Ta₂TiSb [Ama2, #40]
functional: DFT (r2SCAN)
elastic constant (C11): 293 GPa
elastic constant (C12): 122 GPa
elastic constant (C13): 127 GPa
elastic constant (C22): 242 GPa
elastic constant (C23): 140 GPa
elastic constant (C33): 239 GPa

Hf2CuZn3 [Pmm2]
functional: DFT (r2SCAN)
elastic constant (C44): 84.9 GPa
elastic constant (C55): 69.8 GPa
elastic constant (C66): 70.2 GPa